Simulation summary

Sb on Al's site in alpha-Al2O3 in R-3c (neutral) was studied in r2SCAN + T-matrix (remark: not checked against measurements), where its lowest-lying phonon scattering resonance frequency, phase-shift derived, sharp or broad equals 3.9 THz.

Within DFT (PBEsol), Mo randomly substituted for Al in cubic Al (aluminium) in Fm-3m, #225 (12.0 for every 100 atomic sites of the perfect crystal) is found to have a typical spacing from one molybdenum atom to the closest other molybdenum atom of 3.08 Å, a typical separation of Mo from its nearest Al neighbour of 2.69 Å and a typical spacing from one aluminum atom to the closest other aluminum atom of 2.73 Å.